- Ag1 Cu3 Nb6 [Amm2, orthorhombic]: r2SCAN mean nearest-neighbour (NN) distance of silver for a coordination number of 14 2.933 Å